nickeline (nickel arsenide) in P6_3/mmc, crystal structure from r2SCAN | LAK (remark: the lattice has imaginary phonons at 295 K in one or more functionals) | G/A (ballistic) across (0001): 0.966 ×10¹⁵ S/m² | G/A (ballistic) across (10-10): 0.811 ×10¹⁵ S/m² | G/A (ballistic) across (11-20): 0.838 ×10¹⁵ S/m² | G/A (ballistic) across (10-11): 0.834 ×10¹⁵ S/m²
hydroxylated m-HfO2(-111) with terminal and bridging OH coverages of 2.3 and 2.3 nm⁻², O atom (bonded to C, and to Hf of the surface; O-C 1.28 Å, O-surface Hf 2.22 Å) of intact adsorbed W(CO)6, adsorbate coverage of 0.76 per nm² | r²SCAN on r²SCAN+rVV10 geometries (remark: a bond of the surface opens) | Bader atomic charge q(O) in the electronic ground state: -1.24 e | final-state Bader charge of O, including the core-hole charge: -0.75 e | number of electrons gained by the adsorbate on core-hole formation from Bader analysis, which overestimates the charge transfer: 0.26
atomic F adsorbed on bare GaAs(110), coverage 0.74 per nm² | r²SCAN+rVV10 | shortest adsorbate–surface F–Ga distance: 1.77 angstrom
reaction Bi(NH2)(g) + e⁻ → Bi⁻(g) + NH2(g) | CCSD(T)//ωB97X-D3(BJ) (remark: not checked against measurements) | Eth (thermochemical, 0 K): 0.89 eV
ZrO2 (polar orthorhombic Pca2₁) doped with Mg on 3.12% of the cation sublattice and charge-balanced by vacancies on 1.56% of O sites, film orientation (001), +1% biaxial strain, Zr31MgO63 simulation cell, one quasi-random structure | r²SCAN+rVV10 | average AIM (Bader) charge of Mg: 1.77 e | average AIM (Bader) charge of Zr: 2.69 e | average AIM (Bader) charge of O: -1.35 e
cubic germanium in Fd-3m, Ni interstitial at the (111) coherent twin boundary, defect charge of 0 | r²SCAN (VASP) | Bader charge of Ni at the lowest-energy site in the fault: -0.1 e | minimum Ni–Ge separation for the most stable site within the fault: 2.322 angstrom | Bader charge on Ni in the bulk-like region far from the fault: -0.1 e | d_min(Ni–Ge) far from the fault: 2.407 angstrom | V_rel (far from the fault): 7.5 Å^3
monoclinic IGZO in P2/m, antisite zinc on the gallium sublattice, Ga and Zn ordered in rows, charge 0, spin 1/2, about Cs symmetry, nucleus: Zn with 5 O at 1.96 to 2.17 Å, 2.07 Å from the atom with the most spin, mean of 2 alike | DD-PBE0 on HSE06 geometries (remark: the isotropic part lacks core polarization) | ⁶⁷Zn isotropic hyperfine interaction A_iso: -11.2 MHz | ⁶⁷Zn anisotropic hyperfine constant b (A∥ = a + 2b): -0.58 MHz
the aqueous equilibrium [Ag(H2O)5]⁺ + CH2N5⁻ ⇌ [Ag(CH2N5)(H2O)] + 4 H2O, ligand, in any protonation state: 5-aminotetrazolate | LC-ωPBE-D3(BJ)/SMD//B3LYP-D4 with no outer waters (remark: the same calculation in ωB97M-V/SMD missed its lab check; the method's mean absolute error on like measurements is 8.8 log units; a structure keeps a stray imaginary mode) | log10 of the association constant at 25 °C: 11.4